Calculated properties

| formula | theory | remark | thermochemical threshold Eth(0 K) [eV] |
|---|---|---|---|
| ZrOF⁻ formation by electron attachment to gas-phase ZrOF2 with loss of a neutral fluorine atom | ωB97M-V//ωB97X-D3(BJ) | not checked against measurements | 5.09 |